DFT results

crystal  case  method  transition-state interatomic distance of the Sb–Si bond made in the reaction [Å]  transition-state interatomic distance of the H–Ge bond made in the reaction [Å]  transition-state interatomic distance of the Sb–H bond broken in the reaction [Å]  lower bound on the imaginary frequency of the transition state [cm^-1]
bare Si(001)-2×1 surface  reaction SbH3(g) → SbH2* + H* (dissociative adsorption; SbH2 goes to the Si atom and H to the Ge atom) at the two atoms of one dimer (bare Si and bare Ge), surface cell area 2.36 nm²  r2SCAN+rVV10  2.59  2.14  1.84  768